First-principles data

clean Cu(111) surface after uptake of 6.1 Br atoms/nm², A = 0.66 nm² per surface cell by rev-vdW-DF2//r2SCAN+rVV10 (remark: r2SCAN+rVV10 missed its lab check on level shifts) -> work function Φ 5.17 eV, ΔWF vs. unmodified surface 0.11 eV